DFT results

| crystal | case | method | remark | vibrational zero-point energy of the vapour relative to the solid [kJ mol⁻¹] |
|---|---|---|---|---|
| sublimation 1/2 Zn2(C9H18NO)2(Et)2(s) → ZnC11H23NO(g) (C9H18NO has SMILES CC1(C)CCCC(C)(C)N1[O-]) | molecular crystal, s.g. P-1, 1 formula unit per primitive cell, crystallographic disorder resolved into an ordered model | rev-vdW-DF2 | this method missed its lab check on differences between like compounds | -1.1 |
| sublimation 1/2 Er2(OtBu)2(C5H5)4(s) → ErC14H19O(g) | molecular crystal in the P21/c structure, primitive cell of 2 formula units | rev-vdW-DF2 | this method missed its lab check on differences between like compounds | -7.9 |